cubic Y2O3 (Ia-3), Ca on Y's site next to N on O's site, charge +2, spin 1, on the Y site with 6 O at a mean 2.28 Å, about C1 symmetry, nucleus: Y with 6 O at 2.16 to 2.63 Å, 3.4 Å from the atom with the most spin by PBEsol on HSE06 geometries (remark: the isotropic part lacks core polarization) → isotropic HFCC of ⁸⁹Y -2.78 MHz, Y-89 axial HFCC b (A∥ = a_iso + 2b) -0.71 MHz